Calculated properties

r²SCAN+SOC gives CrFeCoGe (#44) a local orbital moment on Cr for spin quantisation along the a axis of -0.005 Bohr magnetons, a local orbital moment on Fe for spin quantisation along the a axis of 0.033 Bohr magnetons, a chromium orbital moment m_orb for S ∥ c of -0.008 Bohr magnetons and an iron orbital moment m_orb for S ∥ c of 0.037 Bohr magnetons.
r²SCAN+rVV10 predicts that 1L arsenene/Sb (01-12) has a vertical distance between the monolayer and the surface of 3.234 Å.
r²SCAN+SOC predicts that La3MnAl3Sn2 (#189) has a lanthanum orbital moment m_orb for S ∥ c of -0.005 Bohr magnetons, a manganese orbital moment m_orb for S ∥ c of -0.012 Bohr magnetons and a local orbital moment on Mn for spin quantisation along the a axis of 0.004 Bohr magnetons.
r²SCAN+SOC gives Sr2MgRhO6 (#87) a rhodium orbital moment m_orb for S ∥ c of 0.008 Bohr magnetons and a local orbital moment on Rh for spin quantisation along the a axis of 0.009 Bohr magnetons.